{"formula": "VMo4", "sg": "No. 12", "xc": "DFT-PBEsol", "near-Fermi-level density of states (DOS, window half-width ≈ 0.2 eV) [states/eV per atom]": 0.534, "Hill-averaged shear modulus G_H [GPa]": 117.0, "VRH Young's modulus [GPa]": 306.2, "Poisson's ratio (Voigt–Reuss–Hill average)": 0.309, "longitudinal wave velocity of the polycrystalline aggregate [km s⁻¹]": 6.591, "shear sound speed (polycrystalline) [km s⁻¹]": 3.468}